Calculated properties

Calculations on B substituting for Be in alpha-BeBr2 (with 25% boron) with PBE+D3(BJ) (remark: doubtful: the cells may differ in a second way, such as a distortion that only some of them made, so their differences needn't come from the stated change) yield a mean distance from the doped site to its 4 nearest neighbours of 2.243 Å.